The band of the antisymmetric deformation of CH3 bonded to Si (6 modes per cell) at the reacting site after the step Si-H* + SiMe3(NMe2) → Si-SiMe3* + HNMe2 on H-terminated Si(110) (one H per surface Si atom) (1.3 nm² surface cell) was studied in rev-vdW-DF2 (remark: not checked against measurements; the product may have lower forms), where its IR band intensity per simulation cell (electric field along the surface normal) equals 4.7 km/mol. Within optB88-vdW//r²SCAN+rVV10, the reaction O-H* + MoOF4 → O-MoOF3* + HF at a full inhibitor layer of aniline (bound by aniline + OH* → C6H6N* + H2O; 4.5 per nm²), less one molecule per cell, on amorphous Al₂O₃ with 7.2 OH per 100 Å² of surface (surface cell area 1.11 nm²) (remark: not checked against measurements; a higher saddle may lie on the way; one patch of a glass that a learned potential made; the slab has a lower form) is found to have an apparent barrier (transition state vs. separated reactants) of 0.32 eV, an activation energy E_a referenced to the adsorbed state of 1.53 eV and a transition-state energy difference between the inhibited and uninhibited surfaces (inhibited − uninhibited, each at its best site) of 1.53 eV. P at the coincidence interface of Ir(111) with N-terminated TiN(111) (one solute atom per 1.02 nm², matched at 16:13 surface cells, rotated by 13.9°, TiN strained by 0.8% and 0.8%) was studied in PBEsol (remark: the same calculation in r2SCAN missed its lab check; an idealized interface, with no sites tried inside the TiN), where its Rice-Wang strengthening energy per solute atom (positive = strengthening, negative = embrittling), solute remaining on the Ir surface equals -0.44 eV. a pair of neutral Be and Si atoms in vacuum (lowest-energy electronic solution found, head-on encounter, energy as E_CM) was studied in scalar-relativistic r²SCAN (remark: not checked against measurements), where its minimum interatomic separation R_min in a collision at 1000 eV equals 0.2403 angstrom and its minimum interatomic separation R_min in a collision at 3000 eV equals 0.1273 angstrom.